Simulation summary

Task: estimate the DFT (r2SCAN) result for rhombohedral Al4Zn (space group R-3m).
Answer: r2SCAN electron-phonon resistivity at 300 K in the lowest-resistivity direction 3.30 μΩ-cm, ratio of the largest to the smallest principal resistivity calculated with r2SCAN 1.05, phonon contribution to the resistivity at 77 K (Ziman formula, r2SCAN meta-GGA) 0.39 μΩ-cm, phonon-limited (1/ρ)(dρ/dT) at T = 300 K from r2SCAN 0.388 % per K, Drude momentum relaxation time at T = 300 K calculated with r²SCAN 12.2 fs and intraband plasma energy at the r2SCAN level 10.94 eV

Q: What does DFT (r2SCAN) give for monoclinic Tc2LaGe2 (space group C2/m)?
A: The r2SCAN electron-phonon resistivity at 300 K in the lowest-resistivity direction is 65.67 μΩ-cm.

Task: estimate the DFT (r2SCAN) result for orthorhombic ordered W0.1875Mo0.8125 (space group Amm2).
Answer: r2SCAN electron-phonon resistivity at 300 K in the lowest-resistivity direction 7.25 μΩ-cm

Task: estimate the DFT (r2SCAN) result for LaAg2Zn3 (space group P6/mmm).
Answer: r2SCAN electron-phonon resistivity at 300 K in the lowest-resistivity direction 21.73 μΩ-cm, ratio of the largest to the smallest principal resistivity calculated with r2SCAN 1.23, phonon contribution to the resistivity at 77 K (Ziman formula, r2SCAN meta-GGA) 5.18 μΩ-cm, phonon-limited (1/ρ)(dρ/dT) at T = 300 K from r2SCAN 0.344 % per K, Drude relaxation time at 300 K 7.57 fs and intraband plasma energy at the r2SCAN level 5.10 eV

Task: estimate the DFT (r2SCAN) result for trigonal Ta2ZrC3 (space group P-3m1).
Answer: r2SCAN electron-phonon resistivity at 300 K in the lowest-resistivity direction 19.23 μΩ-cm, ratio of the largest to the smallest principal resistivity calculated with r2SCAN 1.07, phonon contribution to the resistivity at 77 K (Ziman formula, r2SCAN meta-GGA) 2.65 μΩ-cm, phonon-limited (1/ρ)(dρ/dT) at T = 300 K from r2SCAN 0.423 % per K, Drude momentum relaxation time at T = 300 K calculated with r²SCAN 6.0 fs and intraband plasma energy at the r2SCAN level 6.37 eV

Q: What does DFT (r2SCAN) give for cubic Mo2Sc (space group Fd-3m)?
A: The r2SCAN electron-phonon resistivity at 300 K in the lowest-resistivity direction is 23.16 μΩ-cm.

Task: estimate the DFT (r2SCAN) result for LaMg3Ga2 (space group C2/m).
Answer: r2SCAN electron-phonon resistivity at 300 K in the lowest-resistivity direction 34.62 μΩ-cm

Task: estimate the DFT (r2SCAN) result for monoclinic Hf4MgN5 (space group C2/m).
Answer: r2SCAN electron-phonon resistivity at 300 K in the lowest-resistivity direction 18.98 μΩ-cm, ratio of the largest to the smallest principal resistivity calculated with r2SCAN 1.83, phonon contribution to the resistivity at 77 K (Ziman formula, r2SCAN meta-GGA) 3.20 μΩ-cm, temperature coefficient of the phonon-limited resistivity at 300 K 0.416 % per K, Drude momentum relaxation time at T = 300 K calculated with r²SCAN 5.7 fs and intraband plasma energy at the r2SCAN level 5.87 eV